Simulation summary

Compound  Space group  System  Theory  Remark  Result
Ti₄ZnN₂  #63  neutral Zn_Ti defect (14-fold site), periodic cell with 42 atoms  vdW-DF3-opt1  -  N(E) within ~0.4 eV of EF 0.498 states/eV per atom
Pd₆Ge₂Sb  #157  Ga_Sb defect, 1-in-6 replacement  r2SCAN+rVV10  -  N(E) within ~0.4 eV of EF 0.195 states/eV per atom
Nb2Mo2CN3  P2/m  -  DFT (PBEsol)  -  N(E) within ~0.4 eV of EF 0.280 states/eV per atom
HfNi₇As₂  #139  neutral Vac_Ni defect (4-fold site), periodic cell with 50 atoms  DFT (PBEsol)  -  N(E) within ~0.4 eV of EF 0.452 states/eV per atom
KNi₂Se₂  #139  -  LAK  -  N(E) within ~0.4 eV of EF 1.063 states/eV per atom
Mg₆In₈Ga  #148  -  hybrid DFT (HSE06)  -  N(E) within ~0.4 eV of EF 0.358 states/eV per atom
CaLa₆Te₈  #139  neutral Ca_La defect, periodic cell with 30 atoms  DFT (LDA)  doubtful  N(E) within ~0.4 eV of EF 0.480 states/eV per atom
MnB (manganese monoboride)  #141  -  DFT (r2SCAN)  -  N(E) within ~0.4 eV of EF 0.336 states/eV per atom; spin polarization near EF -0.73 %; largest atomic spin magnetic moment 2.337 μ_B